Ni3Al [Pm-3m], interstitial I, another low site, I takes a site of Al and pushes that atom out, I next to 11 Ni, one Al atom moved from its own site to a site of Ni, host Ni displaced off the lattice sites, 0.32 Å from the nearest ideal Al site by PBEsol on rescaled r2SCAN geometries (remark: not checked against measurements; run without spin, though r2SCAN would give the crystal moments; the lowest interstitial has a host atom off its site, which may take a high barrier to reach; the small cell strains the interstitial, raising its energy) -> relative energy (above r2SCAN's most stable site, which has I next to 12 Ni, one Al atom moved from its own site to a site of Ni, host Ni displaced off the lattice sites; without zero-point energy) 0.05 eV
a-Al2O3 terminated by OH at an areal density of 7.2 nm⁻², band of the antisymmetric Al-O stretch of O bonded to three Al and Hf (mixed with the motion of the slab's own bonds; one mode per cell) at the reacting site after the step O-H* + HfCl4 → O-HfCl3* + HCl, 1.1 nm² cell by PBEsol (remark: such values missed their lab check in r2SCAN+rVV10; one small patch, and a learned potential made the glass; other bonds also changed, which the equation doesn't show; the product may have lower forms) -> harmonic wavenumber 729 1/cm
gaseous Hf(EtCp)(NMe2)3, name: tris(dimethylamido)(ethylcyclopentadienyl)hafnium by binary-encounter-Bethe (BEB) theory on G0W0 levels//ωB97X-D3(BJ) (remark: not checked against measurements) -> total electron-impact ionization cross section at the peak 50.3 Å², energy of the electron-impact ionisation cross-section maximum 71 eV
Nb [Im-3m, #229], P on Nb's site at the 1/2⟨111⟩ screw dislocation, Burgers vector 1/2⟨111⟩, line along ⟨111⟩, one defect per 8.5 Å of line by PBEsol -> nearest-neighbor distance of P at the dislocation core 2.62 Å, net charge of P at the dislocation core from Löwdin population analysis -0.20 e, distance of the lowest-energy site from the dislocation core centre 1.7 Å, Voronoi excess volume of its most favourable core site before segregation 2.8 %
amorphous ternary oxide containing gallium and zinc in a mole ratio of 2 to 1, Ga atom (neighbours O at 1.85, 1.91, 1.96 and 2.14 Å; nearest metal Ga at 2.79 Å; 1.73 Å from the defect) with the most spin in its sphere at an O vacancy (charge +1; the missing O was bonded to 2 Ga and 1 Zn; nearest metals Ga at 1.7 Å, Zn at 2.3 Å, Ga at 3.1 Å, Ga at 3.3 Å and Ga at 3.4 Å) by HSE06 on r2SCAN geometries (remark: a learned potential made the glass; it may ionize in a larger cell; this form is never the stable one in HSE06) -> spin-up minus spin-down s-electron count in the atomic PAW sphere 0.157 electrons, p-orbital spin population in the atom's PAW sphere 0.101 electrons, d contribution to the atomic spin moment inside the PAW sphere 0.009 electrons
Si on Hf's site near the interface of monoclinic HfO2(001) on amorphous SiO2, 3.9 Å into the monoclinic HfO2 from interface 1, at a site bonded to 7 O by HISS (remark: one site in one model; includes a wider rearrangement of the stack; involves a charge at which the stack's own anions bond to each other; the same calculation in HSE06 missed its lab check) -> (+2/0) charge transition level above the VBM of monoclinic HfO2 2.08 eV
reactant complex of the gas-phase protolysis Rh(Me-amd)(CO)2 + HBr → RhBr(CO)2 + HMe-amd, singlet; HMe-amd: N,N'-dimethylacetamidine, Me-amd: N,N'-dimethylacetamidinate by PW6B95-D3(BJ)//ωB97X-D3(BJ) (remark: not checked against measurements) -> enthalpy at 298 K with respect to the infinitely separated reactants -32.0 kJ mol⁻¹
near-interface O vacancy at SiO2 on fully relaxed Si0.25Ge0.75(001), 5.4 Å into the amorphous SiO2 from interface 1, at a site bonded to 2 Si by HISS (remark: one site in one model; shallow levels aren't counted) -> stable charge state across the Si0.25Ge0.75 band gap 0.00 e
an intermediate of the gas-phase ligand exchange Rh(CH3)3F3 + Al(CH3)3 → Rh(CH3)4F2 + Al(CH3)2F, doublet, whose only reacting bonds are the old Rh-F and the new Al-F by PW6B95-D3(BJ)//ωB97X-D3(BJ) (remark: not checked against measurements; a species has a lower, rearranged form) -> enthalpy at 298 K with respect to the infinitely separated reactants -324.7 kJ mol⁻¹
isolated Hf adatom on Ru(10-10) by transition-state theory on r2SCAN+rVV10 with PBEsol's prefactor (remark: this method missed its lab check on barriers; the slab's magnetism may be an artefact) -> k_hop per path along the easiest direction (T = 25 °C) 3.5e+10 s⁻¹, k_hop per path along the easiest direction (T = 100 °C) 7.6e+10 s⁻¹
β-Si3N4(0001) with 6.0 OH and 6.0 NH per nm², etch step (*N)SiF3 + HF(g) + HF(g) → *NH + HF(g) + SiF4(g) (HF breaking the last Si-N back bond, with a second HF as the proton's relay; once the site has reacted with 2 HF), 1.50 nm² cell by rev-vdW-DF2//r2SCAN+rVV10 (remark: not checked against measurements; the adsorbed state has already changed a bond; the surface is metastable, as it has a lower form) -> E(slab with both reactants co-adsorbed) − E(slab) − ΣE(isolated molecules) -1.09 eV
N-covered Rh(111) at a coverage of 12.1 N atoms/nm², starting from the clean surface, 0.75 nm² cell by r2SCAN+rVV10 (remark: a rebuilt layer, which a real surface needn't reach; r2SCAN+rVV10's magnetism here may be an artefact) -> mean net atomic charge (Bader) before modification, surface Rh that gains 1 added N neighbors 0.00 e, avg. Bader partial charge, surface Rh carrying 1 added N, after modification 0.23 e, average initial length of the Rh–Rh back bonds left unbroken by the modification, for surface Rh atoms that bond to 1 added N 2.672 Å, avg. Rh-Rh back bond length, modified surface, intact bonds, surface Rh with 1 added N 2.704 Å